| compound | case | theory | remark | standard Gibbs energy change at 25 °C [kJ/mol] |
|---|---|---|---|---|
| aqueous conversion of [Ta(C6H5O3)(OH)4] (distorted octahedral, singlet, ligand bound by 1 carbonyl O and 1 phenolic O) to [TaO(C6H5O3)(OH)2] (square pyramidal, singlet, ligand bound by 1 carbonyl O and 1 phenolic O) | balanced by liquid water; ligand, in any protonation state: maltolate | LC-ωPBE-D3(BJ)/SMD//B3LYP-D4 with no outer waters | not checked against measurements | 16.7 |
| aqueous conversion of [WF(OH)3(H2O)2] (distorted octahedral, triplet) to [WOF(OH)(H2O)3] (octahedral, singlet) | stoichiometry completed with H₂O(l) | r2SCAN-D4/SMD//B3LYP-D4 with no outer waters | not checked against measurements | 56.9 |
| aqueous conversion of [As(C4H2O6)(OH)3]²⁻ (octahedral, singlet, ligand bound by 2 alcohol O and 1 carboxyl O) to [AsO(C4H3O6)(OH)2]²⁻ (trigonal bipyramidal, singlet, ligand bound by 1 alcohol O and 1 carboxyl O, protonated at alcohol O) | balanced by liquid water; ligand, in any protonation state: L-tartrate | LC-ωPBE-D3(BJ)/SMD//B3LYP-D4 with no outer waters | not checked against measurements | 11.3 |
| aqueous conversion of [Ge(C4H5O5)(OH)3] (tetrahedral, singlet, ligand bound by 1 alcohol O, protonated at carboxyl O ×2) to [Ge(C4H4O5)(OH)2(H2O)2] (octahedral, singlet, ligand bound by 1 alcohol O and 1 carboxyl O, protonated at carboxyl O) | balanced by liquid water; ligand, in any protonation state: L-malate | LC-ωPBE-D3(BJ)/SMD//B3LYP-D4 with no outer waters | not checked against measurements | 22.3 |